Calculated properties

When an O atom (bonded to 1 Hf at 2.04 Å and 2 Zr at 2.15 to 2.16 Å; 3.3 Å from the defect's centre; 3.6 Å into the orthorhombic Hf0.5Zr0.5O2 from the electrode's outer plane that the polarization points towards) at an O vacancy (2.0 Å into the orthorhombic Hf0.5Zr0.5O2 from the electrode's outer plane that the polarization points towards) in a stack of orthorhombic Hf0.5Zr0.5O2 MIM structure with W(001) electrodes is calculated with LAK ΔSCF on r²SCAN geometries (remark: atoms' shifts narrowly missed their lab check; one small model of the interface), the ΔE_B(O 1s) relative to the same atom in the defect-free system is -0.42 eV.
We ran HSE06 ΔSCF on r²SCAN geometries on an O atom (neighbours Zn at 1.90 Å (which has 4 O), Zn at 1.96 Å (4 O), Zn at 1.97 Å (3 O), In at 2.19 Å (6 O); H at 2.14 Å; 2.02 Å from the defect) at an O vacancy with one H 3.1 Å away (charge -1; as H on metal; the missing O was bonded to 1 Ga and 2 Zn; the metals nearest to the vacant site are Zn at 1.6 Å, Ga at 1.6 Å, Zn at 2.2 Å, Zn at 2.6 Å and In at 3.3 Å) in amorphous oxide with a metal composition of In:Ga:Zn = 2:1:1 (remark: not checked against measurements; a learned potential made the glass; the structure isn't a minimum in HSE06; it may ionize in a larger cell; metals trap two of the electrons, and in HSE06 such forms are almost never as stable as charge +1; without the cell's charged background, about 0.2 eV higher per unit of positive charge) and found that its O 1s chemical shift in binding energy, referenced to the average of all O sites in the defect-free film is -0.57 eV.